Ti₃SnO₈ in #71 by MS-B86bl (remark: doubtful: the cell and its end members may not have kept one structure) -> excess enthalpy over a mechanical mixture of P42/mnm SnO₂ and P42/mnm TiO₂ 25.01 meV/atom